Computed values

formula	space group	system	theory	result
Ta6NbN7	Pm	W substituting for Ta (site 2 of 3), 1 in 12	PET-MAD-S 1.6 (machine-learned potential)	substitutional energy 2.3 eV
Sc8Hf2Zr	P-1	(110) surface, 8.6 Å film	GGA-PBEsol	surface formation energy 1.6 J/m2